Calculated properties

Calculations on BaThTe2 (P6_3/mmc) with r2SCAN, for the best-conducting or the mean polarisation yield an energy of the lowest plasmon for the best-conducting or the mean polarisation of 11.42 eV.
With r2SCAN, we obtain for rock-salt BaTe a hole mass in the heaviest direction of 0.661 mₑ and a holes' distance to the next band at their edge of 0.00 eV.
Calculations on PdGeS3 (Cmmm) with r2SCAN yield a net magnetic moment of 0.00 μB per atom.
Calculations on NiP2 (Pnma) with r2SCAN yield a formation energy of -0.38 eV per atom. In the lab, NiP2 (C2/c) shows a formation enthalpy of -30.9 kcal/mol (298 K).
With a calculation of effective masses (r2SCAN on HSE06's structure, without spin-orbit coupling), we obtain for BaO (F-43m) a hole mass in the lightest direction of 2.326 mₑ, a hole mass in the heaviest direction of 2.326 mₑ and a holes' distance to the next band at their edge of 0.00 eV.
Calculations on Ta2V3Ga (Cmcm) with r2SCAN yield a net magnetic moment of 0.00 μB per atom.
With RPBE against the same mixture, we obtain for CaY2C6 (C2/m) (compare: mixture) an energy in RPBE above the mixture of its competing phases of 75 meV per atom.
Calculations on Ba2La2MgW2O12 (R-3) (temperature: 300) with Boltzmann equation in r2SCAN yield a mean lattice thermal conductivity at 300 K by the Boltzmann equation in r2SCAN of 2.51 W/(m K).